{"formula": "electron-impact dissociative attachment of COS gas forming CO and S⁻", "xc": "CCSD(T)//ωB97X-D3(BJ)", "remark": "not checked against measurements", "0 K thermochemical threshold energy [eV]": 1.03}